crystal	symmetry	theory	remark	result
Sn₂Ti₃Ni₃Li₄O₁₆	P1	r2SCAN+U	-	net spin magnetisation including spin-orbit coupling 4.00 μB per formula unit
Ru₃FeLa₄As₄O₄	P-42m	r2SCAN	-	plasma energy 1.76 eV; root-mean-square Fermi velocity 3.67 ×10⁵ m/s; electrical resistivity times electron MFP 59.1 ×10⁻¹⁶ Ω m²; minimum plasma energy ħω_p 0.23 eV; ω_p,max 2.15 eV; resistivity scaling figure of merit ρλ for the best axis 39.6 ×10⁻¹⁶ Ω m²
PuLiCs₂Br₆	P-3m1	r2SCAN+rVV10 shifted to the HSE06 gap	-	n_∞ 1.72; high-frequency dielectric constant 2.96; real part of the complex refractive index at 589 nm 1.74; birefringence in the long-wavelength limit 0.025; refractive-index anisotropy at 589 nm 0.028; Abbe's number 45
PtNi₂Co	Pmm2	r2SCAN	-	formation energy from the elements -0.06 eV/atom
Ga₂In₃Co₂Zr₄	P2/m	r2SCAN	-	Zr 4d contribution to N(E_F) in states per eV per Zr atom 0.51; Co 3d contribution to N(E_F) in states per eV per Co atom 0.32; In 5s contribution to N(E_F) in states per eV per In atom 0.020; In 5p contribution to N(E_F) in states per eV per In atom 0.22; Ga 4s contribution to N(E_F) in states per eV per Ga atom 0.017; Ga 4p contribution to N(E_F) in states per eV per Ga atom 0.22
TaAsTe	Immm	r2SCAN	metallic, and in good metals electrons carry most of the heat	K/μ 1.75; longitudinal speed of sound 4.28 km/s; v_t 2.44 km/s; Debye-averaged speed of sound 2.71 km/s; characteristic Debye temperature Θ 291 K; κ_L,min 0.66 W/m·K
IrFe₃Si₄	R3	r2SCAN	-	Fe 3d orbital occupancy per atom 7.1; occupied Fe 3d band center relative to the Fermi level -2.21 eV; Ir 5d orbital occupancy per atom 8.1; occupied Ir 5d band center relative to the Fermi level -4.44 eV; Si 3p orbital occupancy per atom 2.8; occupied Si 3p band center relative to the Fermi level -5.23 eV
Cs₂Pu₃O₁₄Te₂	P-1	HSE06	-	calculated min. direct gap 2.83 eV